Computed values

Crystal, Space group, System, Theory, Remark, E_surf [J m⁻²], measured
Lu2In3N5, Immm, "(010) facet, 9.5 Å thick film", optB88-vdW, doubtful: it includes the strain energy of another functional's geometry, 1.11, -
ScVSi2, Pmn2_1, "(100) facet, 7.2 Å thick film", TPSS, doubtful: it includes the strain energy of another functional's geometry, 1.80, -
Ca2InN, Cmcm, "(001) facet, 5.0 Å thick film", PET-OMat-S (machine-learned potential), -, 0.50, -
tetragonal SiS2, I-42d, "(110) facet, 12.0 Å thick film", r²SCAN, doubtful: it includes the strain energy of another functional's geometry, 0.66, -
PbCdSeTe, R3m, "(11-20) facet, 6.5 Å thick film", PET-OMat-S (machine-learned potential), -, 0.15, -
cubic CdTe, -, "(110) facet, 7.0 Å thick film", PET-OMat-S+D3(BJ) (machine-learned potential), -, 0.38, -
Li3Ag, Fm-3m, "(110) facet, 9.1 Å thick film", PBE+D4, doubtful: it includes the strain energy of another functional's geometry, 0.68, -
MoP, P-6m2, "(11-20) facet, 9.6 Å thick film", WC, doubtful: it includes the strain energy of another functional's geometry, 2.70, -
hexagonal NbB2, -, "(11-20) facet, 9.3 Å thick film", SevenNet-l3i5 (machine-learned potential), -, 1.97, -
low cristobalite (SiO2), -, "(001) facet, 8.5 Å thick film", PET-MAD-S 1.6 (machine-learned potential), -, 2.18, "SiO2 (amorphous): mean surface energy = 0.26 J/m² (296 K, total surface energy, anhydrous, heat of solution)"
Pd, Fm-3m, "(001) facet, 7.8 Å thick film", r²SCAN, -, 1.76, "Pd (fcc, Fm-3m): mean surface energy = 2.1 J/m²"
GaAlPSb, R3m, "(11-20) facet, 6.2 Å thick film", PET-OMat-S (machine-learned potential), -, 0.56, -
antifluorite Rb2Se, Fm-3m, "(111) facet, 13.8 Å thick film", MACE-MPA-0 (machine-learned potential), -, 0.12, -
B2 PtAl, -, "(110) facet, 19.7 Å thick film", GGA-PBE, -, 0.97, -
Ni2AsBi, P-6m2, "(11-20) facet, 7.6 Å thick film", GGA-PBEsol, -, 0.93, -
La2SO6, C2/c, "(001) surface, 4.0 Å film", DFT-LDA, doubtful: it includes the strain energy of another functional's geometry, 0.90, -
WMo4, I4/m, "(110) facet, 14.8 Å thick film", r²SCAN, doubtful: it includes the strain energy of another functional's geometry, 3.34, -
MgZnO2, Pmmn, "(100) surface, 4.6 Å film", revTPSS, doubtful: it includes the strain energy of another functional's geometry, 2.12, -
thortveitite-type Mg2As2O7, -, "(110) facet, 5.1 Å thick film", GGA-PBEsol, -, 0.65, -
W2Cr5, C2/m, "(110) facet, 8.0 Å thick film", GGA-PBEsol, doubtful, 3.70, -
WMo, Cmmm, "(010) facet, 9.0 Å thick film", MACE-MPA-0 (machine-learned potential), -, 3.02, -
osbornite (TiN), -, "(110) facet, 6.0 Å thick film", BLYP, doubtful: it includes the strain energy of another functional's geometry, 2.28, -
NbRu3Al2, Cmmm, "(010) surface, 19.1 Å film", GGA-PBEsol, -, 2.42, -
Au3Cu, Pm-3m, "(111) surface, 9.2 Å film", EAM (force field), -, 1.26, -